Task: estimate the DFT-r2SCAN result for InPd4Sn (#65).
Answer: formation energy from the elements -0.48 eV atom⁻¹

Task: estimate the SevenNet-l3i5 (machine-learned potential) result for cubic perovskite BaO3Zr.
Answer: compression modulus 149 GPa